* AlNi (Pm-3m, no. 221), freestanding 1.07-nm-thick (111)-oriented thin film, 13 atomic layers, Al-terminated on both sides, ordered N adlayer of 7.1 atoms/nm² on the top surface: r²SCAN height of N above the film's highest atom 0.21 Å, shortest distance from adsorbed N to Ni 1.90 Å, shortest distance from adsorbed N to Al 2.01 Å
* Rh (Fm-3m, no. 225), freestanding 0.76-nm-thick (100)-oriented thin film, 4 atomic planes, ordered array of 6.9 N adatoms per nm² on the upper surface: r²SCAN height of N above the film's highest atom 0.67 Å, shortest distance from adsorbed N to Rh 2.02 Å
* Mo (Im-3m, no. 229), freestanding 0.67-nm-thick (110)-oriented thin film, 3 atomic planes, ordered array of 7.1 N adatoms per nm² on the upper surface: r²SCAN height of N above the film's highest atom 1.01 Å, shortest distance from adsorbed N to Mo 1.95 Å
* CoSi2 (Fm-3m, no. 225), freestanding 1.24-nm-thick (100)-oriented thin film, 9 atomic layers, Si-terminated on both sides, ordered N adlayer of 7.1 atoms/nm² on the top surface: r²SCAN height of N above the film's highest atom 0.85 Å, shortest distance from adsorbed N to Si 1.77 Å
* MoP (P-6m2, no. 187), freestanding 1.75-nm-thick (0001)-oriented thin film, 11 atomic layers, Mo-terminated on both sides, ordered N adlayer of 5.5 atoms/nm² on the top surface: r²SCAN height of N above the film's highest atom 0.95 Å, shortest distance from adsorbed N to Mo 1.94 Å
* AlCo (Pm-3m, no. 221), freestanding 1.2-nm-thick (110)-oriented thin film, 6 atomic planes, ordered array of 8.9 N adatoms per nm² on the upper surface: PBEsol (remark: the adsorbed layer is unstable against desorbing as molecules) height of N above the film's highest atom 0.90 Å, shortest distance from adsorbed N to Co 1.78 Å, shortest distance from adsorbed N to Al 1.89 Å
* MoSi2 (I4/mmm, no. 139), freestanding 1.13-nm-thick (110)-oriented thin film, 5 atomic planes, ordered array of 5.6 N adatoms per nm² on the upper surface: r²SCAN height of N above the film's highest atom 0.93 Å, shortest distance from adsorbed N to Si 1.72 Å